Simulation summary

Ge5Si3C6 (space group P1), neutral Si-on-C antisite (site 4 of 6), 28-atom cell, from the pure elements by optPBE-vdW (remark: doubtful: it includes the strain energy of another functional's geometry) → defect formation enthalpy ΔH_f 1.88 eV
In6P4AsSb (space group P3m1), neutral In vacancy (site 1 of 6), 36-atom cell, from the pure elements by PET-OMat-S (machine-learned potential) → defect formation enthalpy ΔH_f 3.64 eV
TiWN2 (space group P3m1), neutral v_N defect (next to 3 Ti and 1 W), 32-atom supercell, referenced to the pure elements by r²SCAN → defect formation enthalpy ΔH_f 2.26 eV
Cd4S3Se (space group P-4m2), neutral v_S defect (site 2 of 2), 32-atom supercell, referenced to the pure elements by PBEsol → defect formation enthalpy ΔH_f 2.81 eV